Computed values

Calculations on Mg<sub>2</sub>CdZnS<sub>4</sub> in Cm (at 1.5 GPa) with r2SCAN yield a V/N of 22 Å³ per atom. With PET-OMAD-S (machine-learned potential), we obtain for Nb<sub>2</sub>MoO<sub>6</sub> in P-31m (P-31m site ordering, fraction of unlike pairs = 67%) a V/N of 11 Å³ per atom. Calculations on HfTiVN4 in Cmc21 with TM yield a D(E) averaged from about 0.4 eV below to about 0.4 eV above E<sub>F</sub> of 0.300 states/eV per atom. Calculations on Sn<sub>5</sub>Ge<sub>2</sub>Pb<sub>3</sub> in R3m with LDA (remark: doubtful) yield a D(E) averaged from about 0.2 eV below to about 0.2 eV above E<sub>F</sub> of 0.235 states/eV per atom.